Si₂H₆ on GaN(0001) with the top Ga atoms 75% NH₂- and 25% NH₃-covered, coverage 0.95 per nm², intact by r2SCAN+rVV10 (remark: the slab has an unscreened polarization field) → shortest nonbonded Si···N distance between adsorbate Si and surface N 3.50 Å, largest change in Si–Si bond distance upon adsorption 0.010 Å, largest change in d(Si–H) from the free to the adsorbed molecule 0.002 Å